Calculated properties

With r²SCAN, we obtain for a dilute Sc solute in Ba2IrO4 [I4/mmm] (remark: it replaces Ir; with a chemical potential of -0.37 eV for the replaced atom) an E_sol relative to the pure solute element of -8.82 eV. Calculations on Nb as a dilute alloying solute in boron carbide (B₁₃C₂) with r²SCAN (remark: it replaces C; with a chemical potential of -0.69 eV for the replaced atom) yield an E_sol relative to the pure solute element of -2.16 eV. With r²SCAN, we obtain for Al as a dilute alloying solute in Ti₃Se₄ [C2/m, #12] (remark: it replaces Ti; with a chemical potential of -1.29 eV for the replaced atom) an E_sol relative to the pure solute element of 0.00 eV. With r²SCAN, we obtain for Al as a dilute alloying solute in L12 Fe₃Ga (remark: it replaces Ga; with a chemical potential of -0.46 eV for the replaced atom) an E_sol relative to the pure solute element of -0.64 eV. With r²SCAN, we obtain for a dilute Al solute in CaLa2Mg3 [P4/mmm] (remark: it replaces Mg; with a chemical potential of -0.23 eV for the replaced atom) an E_sol relative to the pure solute element of -0.76 eV. Calculations on a dilute B solute on Ge's site in L12 Mn3Ge [Pm-3m] with r²SCAN (remark: with a chemical potential of -0.48 eV for the replaced atom) yield an E_sol relative to the pure solute element of 1.35 eV. With r²SCAN, we obtain for a dilute Pt solute in gamma-TiAl [P4/mmm] (remark: it replaces Al; with a chemical potential of -0.74 eV for the replaced atom) an E_sol relative to the pure solute element of -2.22 eV. With r²SCAN, we obtain for W as a dilute alloying solute in rock-salt HfN (remark: it replaces Hf; with a chemical potential of -1.16 eV for the replaced atom) an E_sol relative to the pure solute element of 2.55 eV.